Compound	System	Theory	Remark	Result
O interstitial near the amorphous HfO₂/amorphous InGaZn₄O₇ interface	3.1 Å into the amorphous InGaZn4O7 from interface 1, bonded to 1 Ga + 1 In + 2 Zn at charge 0, bonded to 1 Ga + 1 In + 2 Zn at charge -2	TASK	one site in one model; the glass itself may hold the carrier; includes a wider rearrangement of the stack; the same calculation in HSE06 missed its lab check	(0/-2) charge transition level above the a-InGaZn₄O₇ VBM 0.86 eV
oxygen vacancy near the a-Al₂O₃/a-InGaZn₄O₇ interface	0.4 Å into the amorphous Al2O3 from interface 2	TASK	one site in one model; a metastable level in HSE06; the same calculation in HSE06 missed its lab check	(+1/0) charge transition level above the a-InGaZn₄O₇ VBM 1.38 eV